Simulation summary

We ran ωB97M-V/SMD//B3LYP-D4 with no outer waters on C3H8NO3⁺ dissolved in water (singlet, protonated at alcohol O, amine N and carboxyl O; ligand, in any protonation state: L-serinate) and found that its most negative donor-atom IAO charge is -0.65 e and its max q_IAO(H) is 0.441 e.